{"compound": "zincblende gallium(III) phosphide", "space_group": "#216", "system": "Zn_Ga-Zn_Ga, charge -1, spin 1/2, about C2v symmetry, nucleus: P with 4 Ga at 2.36 to 2.38 Å, 7.7 Å from the atom with the most spin, mean of 2 alike", "method": "PBEsol on HSE06 geometries", "remark": "probably depends on the cell's size", "net spin on the atom (in its Voronoi cell) [electrons]": 0.024}
{"compound": "zincblende indium(III) phosphide", "space_group": "#216", "system": "H_i-O_P, charge +1, spin 1/2, about C3v symmetry, nucleus: P with 4 In at 2.55 to 2.56 Å, 8.11 Å from the atom with the most spin, mean of 3 alike", "method": "HSE06 hybrid DFT", "remark": "this charge is never the stable one", "net spin on the atom (in its Voronoi cell) [electrons]": 0.014, "net s spin on the atom (in its PAW sphere) [electrons]": 0.002, "net p spin on the atom (in its PAW sphere) [electrons]": 0.007}
{"compound": "HfO2", "space_group": "Pca21", "system": "Si on Hf's site next to Zr on Hf's site, charge +1, spin 1/2, about C1 symmetry, nucleus: Hf with 7 O at 2.01 to 2.48 Å, 2.48 Å from the atom with the most spin", "method": "DD-PBE0 on HSE06 geometries", "remark": "the electron may be partly the host's own", "net spin on the atom (in its Voronoi cell) [electrons]": -0.004}
{"compound": "β-Si3N4", "space_group": "P63/m", "system": "C on Si's site next to Ti on Si's site, charge -3, spin 1/2, about C1 symmetry, nucleus: Si with 4 N at 1.67 to 1.76 Å, 3.03 Å from the atom with the most spin", "method": "r²SCAN on HSE06 geometries", "net spin on the atom (in its Voronoi cell) [electrons]": 0.005}
{"compound": "diamond cubic silicon", "space_group": "#227", "system": "Zn_Si-Bi_Si, charge 0, spin 1/2, about Cs symmetry, nucleus: Si with 4 Si at 2.35 to 2.36 Å, 6.05 Å from the atom with the most spin, mean of 2 alike", "method": "PBEsol on HSE06 geometries", "remark": "probably depends on the cell's size", "net spin on the atom (in its Voronoi cell) [electrons]": 0.022}
{"compound": "4H-silicon carbide", "system": "Ag_Si, 4H polytype, charge 0, spin 3/2, on the hexagonal site of Si, about C3v symmetry, nucleus: Si with 4 C at 1.85 to 1.89 Å, 3.13 Å from the atom with the most spin, mean of 3 alike", "method": "HSE06 hybrid DFT", "net spin on the atom (in its Voronoi cell) [electrons]": 0.012, "net s spin on the atom (in its PAW sphere) [electrons]": -0.002, "net p spin on the atom (in its PAW sphere) [electrons]": -0.003, "net d spin on the atom (in its PAW sphere) [electrons]": 0.009}
{"compound": "ordered Hf0.5Zr0.5O2", "space_group": "#7", "system": "O_i-W_Hf, polar orthorhombic phase, Hf and Zr in alternate (001) planes, charge +1, spin 1/2, about C1 symmetry, nucleus: W with 7 O at 1.91 to 2.10 Å, part of the defect, 1.95 Å from the atom with the most spin", "method": "DD-PBE0 on HSE06 geometries", "remark": "this charge is never the stable one", "net spin on the atom (in its Voronoi cell) [electrons]": -0.028}
{"compound": "α-quartz silicon dioxide", "system": "Zr_Si-Hf_Si, charge -1, spin 1/2, about C1 symmetry, nucleus: Zr with 4 O at 1.97 to 2.00 Å, part of the defect and with the most spin", "method": "PBEsol on HSE06 geometries", "remark": "a lower, rearranged state exists", "net spin on the atom (in its Voronoi cell) [electrons]": 0.414}
{"compound": "hexagonal lanthana", "system": "Vac_La-Ge_La, charge -1, spin 1/2, about C1 symmetry, nucleus: La with 7 O at 2.34 to 2.71 Å, 2.71 Å from the atom with the most spin", "method": "HSE06 hybrid DFT", "remark": "this charge is never the stable one", "net spin on the atom (in its Voronoi cell) [electrons]": -0.006, "net p spin on the atom (in its PAW sphere) [electrons]": -0.001, "net d spin on the atom (in its PAW sphere) [electrons]": -0.003, "net f spin on the atom (in its PAW sphere) [electrons]": -0.001}
{"compound": "cassiterite (stannic oxide)", "system": "Ag_Sn, charge 0, spin 1/2, about C2h symmetry, nucleus: Sn with 6 O at 2.02 to 2.07 Å, 3.21 Å from the atom with the most spin, mean of 2 alike", "method": "DD-PBE0 on HSE06 geometries", "net spin on the atom (in its Voronoi cell) [electrons]": -0.001}
{"compound": "cubic yttria", "space_group": "#206", "system": "Al_Y-Al_Y, charge +1, spin 1/2, on the Y site with 6 O at a mean 2.28 Å and the Y site with 6 O at a mean 2.28 Å, about C1 symmetry, nucleus: Y with 6 O at 2.21 to 2.50 Å, 2.5 Å from the atom with the most spin, mean of 2 alike", "method": "r²SCAN on HSE06 geometries", "remark": "a lower, rearranged state exists", "net spin on the atom (in its Voronoi cell) [electrons]": -0.005}
{"compound": "baddeleyite (zirconium dioxide)", "system": "H_i-Y_Zr, charge -1, spin 1/2, about C1 symmetry, nucleus: Zr with 7 O at 2.05 to 2.29 Å, 5.7 Å from the atom with the most spin", "method": "HSE06 hybrid DFT", "remark": "this charge is never the stable one", "net spin on the atom (in its Voronoi cell) [electrons]": 0.007, "net s spin on the atom (in its PAW sphere) [electrons]": 0.002, "net d spin on the atom (in its PAW sphere) [electrons]": 0.005}